DFT results

When the reaction Ir(EtCp)(chd)* → Ir(cyclo[C(CHCH3)CHCHCHCH])(chd)* + H* on Ir(111) precovered with 5.6 NH per nm² (1.61 nm² cell, chd: 1,3-cyclohexadiene) is calculated with rev-vdW-DF2 (remark: the barrier may be too high, as the path starts above the reactants' lowest state; counts from the reactant's rearranged layer; the top may be too high, as its layer is in a higher form than the reactant's; the search may have missed a lower arrangement of the layer), the C-H distance in the transition state (breaking bond) is 1.57 Å, the magnitude of the transition state's imaginary frequency (rigid slab) is 873 cm-1, the net Bader charge on the adsorbate in the transition state is -0.02 e and the zero-point correction to the forward barrier is -0.15 eV.
We ran r2SCAN on the (B_Mg + V_Mg) complex in B1 MgO (charge -1, Cs symmetry, local vibrational mode: the 3rd highest of 4, mainly a stretch of O-B) and found that its share of the mode's kinetic energy (on an O 1.46 Å from the defect's B) is 0.36, its share of the mode's kinetic energy (on an O 1.39 Å from the defect's B, the higher in share of 2 such) is 0.25, its share of the mode's kinetic energy (on an O 1.39 Å from the defect's B, the lower in share of 2 such) is 0.24 and its share of the mode's kinetic energy (on the defect's B) is 0.11.
We ran HSE06-D3(BJ)//r2SCAN+rVV10 on the reaction O-H* + (O)2Ta(NMe2)3* → (O)3Ta(NMe2)2* + HNMe2 (later ligand exchange; following O-H* + Ta(NMe2)5 → O-Ta(NMe2)4* + HNMe2 and then O-H* + O-Ta(NMe2)4* → (O)2Ta(NMe2)3* + HNMe2; the grafted Ta is bonded to two O and one OH of the surface) on hydroxylated α-Al2O3(0001), with 15.3 bridging OH per nm² (1.37 nm² cell) (remark: r2SCAN+rVV10 missed its lab check on barriers) and found that its activation barrier is 0.43 eV and its reverse barrier (from the adsorbed products) is 0.01 eV.
When one cadmium atom on an unsupported 1T-PtS₂ monolayer with two sulfur vacancies, one on each side, at the closest possible distance is calculated with r2SCAN+rVV10 (remark: this method missed its lab check; the empty opening is metastable), the binding energy (at its deepest site, against the free atom, positive if bound) is 1.50 eV, the energy relative to the free atom (at the transition state for passing through) is -0.12 eV, the energy relative to bulk Cd (at its deepest site) is -0.18 eV, the energy relative to bulk Cd (at the transition state for passing through) is 1.21 eV, the energy relative to an adatom on the pristine sheet (at its deepest site) is -1.19 eV and the energy relative to an adatom on the pristine sheet (at the transition state for passing through) is 0.19 eV.
We ran r2SCAN+rVV10//rev-vdW-DF2 on CH₃ on Al/Ir-terminated IrAl(110) with 2.9 preadsorbed PF₃ per nm² (periodic surface cell of 1.02 square nanometres) (remark: the same calculation in rev-vdW-DF2 missed its lab check on clean surfaces) and found that its adsorption energy (negative if bound) is -1.91 eV and its change in adsorption energy from the clean surface (positive if weaker) is 0.02 eV.
We ran transition-state theory on RPBE with r2SCAN+rVV10's prefactor on a single Cr adatom at a close-packed step of W(110) (remark: the same calculation in r2SCAN+rVV10 missed its lab check on barriers; functionals disagree on its spin) and found that its rate per path of descending the step by a hop (25 °C) is 0.18 s⁻¹, its rate per path of descending the step by a hop (100 °C) is 82 s⁻¹, its rate per path of descending the step by a hop (250 °C) is 88000 s⁻¹ and its rate per path of descending the step by a hop (400 °C) is 4.2e+06 s⁻¹.
When polar orthorhombic (Pca21) ZrO2 with Nd on 6.25% of the cation sites and compensating vacancies on 1.56% of the O sites ((001) film at 0% biaxial strain, one quasi-random Zr30Nd2O63 cell, uniform polarization reversal with oxygen crossing the cation planes, through Pbcm) is calculated with r2SCAN+rVV10 (remark: not checked against measurements), the switching barrier is 127.6 meV per formula unit, the energy of the reversed state relative to the start, with the dopants left in place is 4.2 meV per formula unit and the spontaneous polarization (half the charge switched along c) is 65.8 μC/cm².
We ran r2SCAN ΔSCF on r2SCAN+rVV10 geometries on an Al atom (in C2H6Al; bonded to 2 C, and to Si of the surface) of the adsorbed product of the step Si-H* + AlMe3 → Si-AlMe2* + CH4 on (100)-oriented Si₀.₅Ge₀.₅ in the 2×1 dimer reconstruction with one chemisorbed H at every dimer atom (adsorption density 0.82 nm⁻²) (remark: not checked against measurements; one random arrangement of the alloy; the product may have lower forms) and found that its core-level Al 2p3/2 binding-energy shift (relative to Al bonded to 3 C in gaseous AlMe3) is -1.36 eV, its initial-state part of the Al 2p3/2 shift (relative to Al bonded to 3 C in gaseous AlMe3) is 0.93 eV and its final-state (screening) part of the Al 2p3/2 shift (relative to Al bonded to 3 C in gaseous AlMe3) is -2.29 eV.
When a surface Co atom (bonded to 9 Co, and to C and O of the adsorbate; level with the adsorbate-free surface's top heavy atom; one of 3 alike) beside intact adsorbed tricarbonyl(1,3-cyclohexadiene)ruthenium on pristine Co(0001) (adsorption density 1.19 nm⁻²) is calculated with PBEsol ΔSCF on r2SCAN+rVV10 geometries (remark: its lab check passed, but had no case like this; its calibration, in a metal, may not carry over; about the mean of a spin-split line), the core-level Co 2p3/2 binding energy (from the Fermi level, calibrated to one measured line) is 778.24 eV.
We ran B3LYP-D4/C-PCM on the first transition state (TS1) along the pathway by which H₃PO₄ breaks the Si–O bond of Si(OSiH₃)(OH)₂-OSiH₃ (a cluster representing SiO₂) in water (6 further explicit waters, etchant at 1 mol/L, associative path; at this point: Si-O forms) and found that its Si-O distance (bond to the leaving group) is 1.651 Å, its magnitude of the imaginary frequency is 109 cm-1, its Si-O distance (forming bond) is 2.296 Å and its angle between the forming bond and the bond to the leaving group is 83 degrees.
We ran PBEsol on tetragonal (P42/nmc) ZrO2 with Gd on 12.5% of the cation sites and compensating vacancies on 3.12% of the O sites (clamped to the polar phase's (001) plane at +2% biaxial strain, in its own lowest orientation, one quasi-random Zr28Gd4O62 cell) (remark: the same calculation in r2SCAN+rVV10 missed its lab check; the tetragonal cell is distorted, and is tetragonal only on average) and found that its mean static permittivity (at fixed strain) is 20.8, its static permittivity normal to the film (at fixed strain, with its fourfold axis in the film's plane) is 22.4, its lowest principal static permittivity (at fixed strain) is 17.5, its middle principal static permittivity (at fixed strain) is 22.2 and its highest principal static permittivity (at fixed strain) is 22.8.
We ran PBEsol on Cu diffusion along the coincidence interface of Ru(0001) with bcc Ta(110) (matched at 6:5 surface cells, rotated by 19.5°, Ta strained by 0.2% and -1.8%) (remark: the same calculation in r2SCAN missed its lab check; an idealized interface; metastable, as the host can rebuild around the defect; may depend on the cell's width) and found that its activation energy in the easiest direction minus the bulk's is -1.35 eV and its activation energy in the easiest direction minus the bulk's, plus the segregation energy is -1.88 eV.
We ran TASK on interstitially incorporated C close to where the Al₂O₃ film meets the 4H-SiC(0001) substrate (4.0 Å past interface 2 into amorphous Al₂O₃ on the 4H-SiC(000-1) C face, bonds to 1 Al and 2 O when charged +2, to 5 Al when charged -4) (remark: one site in one model; a metastable level in HSE06; includes a wider rearrangement of the stack; not converged with the cell's size; its depth differs with its charge; the same calculation in HSE06 missed its lab check) and found that its transition level above valence band of 4H-SiC (-1/-2) is 1.16 eV and its transition level above valence band of 4H-SiC (-2/-3) is 1.76 eV.
We ran DD-PBE0 on HSE06 geometries on the (Se_P + V_P) complex in zinc-blende InP in F-43m, #216 (+1 charge state, S = 1/2, symmetry close to C1) (remark: this charge is never the stable one) and found that its net spin on all the In atoms is 0.64 electrons, its net spin on all the P atoms is 0.34 electrons and its net spin on all the Se atoms is 0.02 electrons.
When the (Al_La + Hᵢ) complex in hexagonal La₂O₃ (defect charge of +1) is calculated with r2SCAN (remark: such values missed their lab check, which had only other elements), the initial-state La 3d binding-energy shift from the perfect crystal (mean over 2 atoms 3.2 Å from the defect's centre) is 0.29 eV, the initial-state La 3d binding-energy shift from the perfect crystal (mean over 2 atoms 3.6 Å from the defect's centre) is 0.12 eV, the initial-state La 3d binding-energy shift from the perfect crystal (mean over 2 atoms 3.8 Å from the defect's centre) is 0.15 eV, the initial-state La 3d binding-energy shift from the perfect crystal (one atom 3.9 Å from the defect's centre) is 0.26 eV, the initial-state La 3d binding-energy shift from the perfect crystal (one atom 4.5 Å from the defect's centre) is 0.13 eV and the initial-state La 3d binding-energy shift from the perfect crystal (mean over 2 atoms 4.6 Å from the defect's centre) is 0.26 eV.
When a shorted capacitor of polar (Pca21) Hf0.5Zr0.5O2 (001) between RuAl(110) electrodes (8 cation planes thick, ordered alloy, CsCl-type RuAl strained to fit the film, abrupt single-domain model, polarization counted from cubic fluorite, with 1 O removed for each outermost cation at its top interface) is calculated with RPBE on r2SCAN+rVV10 geometries (remark: not checked against measurements; a band edge may be pinned at the Fermi level), the difference between the polarities in the two interfaces' mean electron barrier (polarized up minus down) is -0.69 eV.
When the gas-phase abstraction Ni(Me-amd)2 + H → Ni(CH3NC(CH2)NCH3)(Me-amd) + H2 (Me-amd: N,N'-dimethylacetamidinate) is calculated with PW6B95-D3(BJ)//ωB97X-D3(BJ) (remark: the same calculation in ωB97M-V missed its lab check on activation energies), the activation enthalpy at 298 K (from separated reactants, doublet path) is 21.1 kJ/mol.
We ran RPBE//r2SCAN+rVV10 on the etch step F2(g) → F (on a further Ge) + F (on the site's neighbour H), with the surface's Ge-H (the named bond) parted, which frees HF (the first reaction of F2 near the Ge-H end group's bond of (*Ge)2(*GeH)GeH) on Ge(100)-(2×1), with one H on each dimer atom (1.28 nm² cell) (remark: not checked against measurements) and found that its reaction energy (from the separated reactants to the product) is -4.04 eV.
We ran RPBE-D3//r2SCAN+rVV10 on O₃ adsorbed on α-cristobalite SiO₂(101) with 4.9 Si-H per nm² (non-dissociative adsorption, θ = 0.61 nm⁻²) (remark: not checked against measurements; at best metastable, as a reacted form is lower in r2SCAN+rVV10) and found that its adsorption energy (negative if bound) is -0.13 eV.
We ran r2SCAN on C on Ga's site with added H near the interface of Al2O3 on GaN(0001) (3.3 Å into the GaN from interface 1, the Ga face, (0001), of GaN against Al2O3) (remark: one site in one model; shallow levels aren't counted; the passivant doesn't stay bonded at the defect; includes a wider rearrangement of the stack) and found that its stable charge with the Fermi level at the VBM of GaN is 4 e and its stable charge with the Fermi level at the CBM of GaN is 0.00 e.
We ran r2SCAN on a Ga atom (bonded to 4 O; 2.45 Å from the defect) at interstitial H (charge +1; as a hydroxyl; nearest metals Ga at 2.5 Å, Ga at 2.5 Å, In at 2.8 Å, In at 2.8 Å and Ga at 3.2 Å) in glassy InGaZnO₄ (remark: not checked against measurements; a learned potential made the glass; includes a lasting rearrangement of the glass; without the cell's charged background, about 0.2 eV higher per unit of positive charge; with the core hole its sign may differ) and found that its initial-state Ga 1s binding-energy shift (relative to its element's mean in the defect-free film) is -0.10 eV and its initial-state Ga 1s binding-energy shift (relative to the same atom without the defect) is 0.15 eV.
We ran r2SCAN+rVV10 on a single Ge adatom on the Cu(100) surface (remark: this method missed its lab check on barriers) and found that its hopping diffusion barrier in the easiest direction is 0.743 eV and its barrier for exchange with a surface atom is 0.783 eV.
When the band of the Hf-O stretch of O bonded to Hf and Si (mixed with the bend of SiH bonded to Hf and two O; the lower in wavenumber of 2 such; one mode per cell) at the reacting site after the step O-H* + SiH3(NSi2H6) → O-SiH3* + disilazane on HfO₂(-111) (monoclinic, hydroxylated, terminal OH 2.3/nm², bridging OH 2.3/nm²) (slab model with a cell area of 1.3 nm²) is calculated with rev-vdW-DF2 (remark: such values missed their lab check in r2SCAN+rVV10; the product may have lower forms; less sure, as it couples to atoms that were held), the harmonic wavenumber is 426 cm-1.
We ran harmonic transition-state theory on rev-vdW-DF2 on the reaction Cu(acac)2* → Cu(CH3C(O)CHC(CH2)O)(acac)* + H* on Al-terminated θ-CuAl2(001) precovered with 16.4 H per nm² (1.83 nm² cell, acac: acetylacetonate) (remark: this method missed its lab check on clean surfaces' barriers; the barrier may be too high, as the path starts above the reactants' lowest state; the surface itself rearranges; the layer rearranges into a higher form than its reference, and a lower one may exist; may include a further rebuilding of the surface; may be too fast, as any rise to the separated fragments isn't counted) and found that its log10 of the reaction probability per collision from the gas (300 °C, if the layer doesn't block it) is 0.0.